DFT results

Q: What does WC give for Nb5W3 in R32 (remark: doubtful: it includes the strain energy of another functional's geometry)?
A: The energy of mixing from W and Nb in the Pm-3n structure is 48.42 meV/atom.